We ran HISS on a nearest-neighbor Cl_C–F_i pair in 4H-SiC (C(h) site, total magnetization 0 μ_B (q = 0) and 1 μ_B (q = -1), metastable structure at q = 0) (remark: a lower electronic state was found; such values missed their lab check) and found that its vertical photoionisation energy for electron release from charge state -1 is 1.10 eV and its vertical PL energy, valence band hole captured by the defect at q = -1 is 2.58 eV.
When a nearest-neighbor Sn_In–O_i pair in InGaZnO4 (No. 10) (cations ordered, In site, first shell of 6 O with mean distance 2.19 Å, m_tot = 1 μB at q = 0 and 0 μB at q = -1) is calculated with HSE06 (remark: one charge is never the lowest (negative U); it has rearranged away from the named sites; the pair isn't bound at some charges; such energies were too low in their lab check), the vertical photoionisation energy for electron release from charge state -1 is 2.00 eV and the vertical PL energy, valence band hole captured by the defect at q = -1 is 1.02 eV.
When a nearest-neighbor Zn_Al–V_N pair in w-AlN (net spin moment: 0 μB for charge 0, 1 μB for charge -1) is calculated with HSE06 (remark: such energies were too low in their lab check), the vertical photoionisation energy for electron release from charge state -1 is 1.60 eV and the vertical PL energy, valence band hole captured by the defect at q = -1 is 3.99 eV.
We ran HISS on a nearest-neighbor Ta_Hf–H_i pair in HfZrO4 (No. 7) (total magnetic moment 1 μB for q = -1 and 0 μB for q = -2, metastable configuration at q = -2) (remark: a lower electronic state was found; such values missed their lab check) and found that its vertical photoionisation energy for electron release from charge state -2 is 1.85 eV.
When a nearest-neighbor Nb_Hf–Si_Hf pair in monoclinic HfO2 (No. 14) (net spin moment: 1 μB for charge +2, 0 μB for charge +1) is calculated with r2SCAN (remark: the same atoms are lower as another defect; one charge would lose its carrier to a band; the host also self-traps holes; such energies were too low in their lab check), the E_opt (vertical), hole photoionization to the valence band from charge +2 is 1.09 eV.
We ran r2SCAN on Tc_Si in β-Si3N4 (total magnetic moment 0 μB for q = -3 and 1 μB for q = -4, metastable configuration at q = -4) (remark: one charge is never the lowest (negative U); an unsure charge correction; one charge would lose its carrier to a band; such energies were too low in their lab check) and found that its vertical photoionisation energy for electron release from charge state -4 is 1.02 eV and its vertical PL energy, valence band hole captured by the defect at q = -4 is 3.97 eV.
When Au on Si's site next to interstitial Si in diamond cubic Si (Fd-3m) (net spin 0 μB at charge +1 and 1 μB at charge 0) is calculated with r2SCAN (remark: it has rearranged away from the named sites; one charge is never the lowest (negative U); such energies were too low in their lab check), the vertical photoionisation energy for electron release from charge state 0 is 0.29 eV and the vertical PL energy, valence band hole captured by the defect at q = 0 is 0.49 eV.
When V_O in quartz-type GeO2 (net spin moment: 0 μB for charge +2, 1 μB for charge +1) is calculated with r2SCAN (remark: one charge is never the lowest (negative U); such energies were too low in their lab check), the vertical photoionisation energy for electron release from charge state +1 is 4.03 eV and the vertical PL energy, valence band hole captured by the defect at q = +1 is 0.19 eV.
We ran HISS on Sn_Ti in anatase TiO2 (net spin moment: 1 μB for charge +1, 0 μB for charge 0) (remark: the host also self-traps holes; such values missed their lab check) and found that its E_opt (vertical), hole photoionization to the valence band from charge +1 is 2.67 eV.